DFT results

* trigonal AlAsSiS (P3m1), +1% biaxial strain parallel to (0001), zero out-of-plane strain: r²SCAN+D3(BJ) hole mass (harmonic mean over directions) 0.501 m_e, median energy of the optical transitions 5.114 eV, energy relative to the unstrained cell 2.243 meV/atom, mean in-plane stress, positive in tension 1.620 GPa
* monoclinic AuAg2Bi4 (C2/m): r²SCAN elastic Debye temperature 107.3 K
* Be4Mg2SeTe5 (Cm): HSE06 calculated band gap 2.92 eV
* hexagonal Pt7Ge3Si (P-6m2): SevenNet-l3i5 (machine-learned potential) volume 16.2 Å³/atom
* C12H12Br2Cl2AuN2 (P-1), -1.2% uniaxial strain along [100]: rVV10 density of states within about 0.4 eV of the Fermi level 0.091 states/eV per atom
* BiSb3S3Te3 (Imm2): MACE-MPA-0 (machine-learned potential) (remark: doubtful: it relaxed to a cell whose proportions differ from the given one's by over 8%) energy of formation -0.01 eV/atom
* LaCo2 (Fd-3m), no spin: LDA calculated band gap 0.00 eV
* hexagonal Cu10AlSn (P-62m): PBEsol volume 12.4 Å³/atom